Simulation summary

compound, symmetry, case, method, remark, result
MgHgZn2S4, I-42m, Li on Zn's site, HSE06, further charges may be stable, (+/-) transition level above the valence band 0.40 eV; (+/-) transition level below the conduction band 2.28 eV
zirconium digermanide, "Cmcm, orthorhombic", isolated Ga solute atom, r2SCAN, it replaces Ge; with a chemical potential of -0.13 eV for the replaced atom, solution energy relative to the elemental solute -0.40 eV
tetragonal YOF, P4/nmm, "(100) surface, ending in half a plane of YOF over YOF, from the bulk band edges", HSE06, -, E_vac − E_VBM 6.36 eV
Ba(NH3)(BH4)2(001) surface, "Pnma, orthorhombic", "H-terminated, with 2 H beneath", r2SCAN, -, surface formation energy 0.19 J/m²
Cd2SnSiAs4(101) surface, "I-4, tetragonal", "As-terminated, with Cd beneath, from the bulk band edges", HSE06, -, E_vac − E_VBM 5.17 eV
wurtzite beryllium oxide, "P6_3mc, hexagonal", Li atom occupying a Be lattice site next to a B atom occupying a Be lattice site (Li(Be)–B(Be)), HSE06, B_Be–Li_Be(-6) can rearrange into a lower defect; some electrons of B_Be–Li_Be(-6) may be the host's own; B_Be–Li_Be(-6) may not be converged, metastable (5-/6-) transition level above the valence band 9.22 eV; metastable (5-/6-) transition level below the conduction band 0.36 eV
BiNbO4, P-1, "(001) surface, ending in O over Bi, from the bulk band edges", HSE06, -, CBM depth below vacuum 3.54 eV
potassium sodium copper oxide KNa2CuO2, "I4mm, tetragonal", "(100) surface, KNa2CuO2-terminated, with KNa2CuO2 beneath", r2SCAN, -, surface formation energy 0.49 J/m²